Computed values

Br₄InKRb₂ (P2/m) (uniaxial strain ∥ [001]: +2%) was studied in TASK, where its calculated bandgap energy equals 4.97 eV.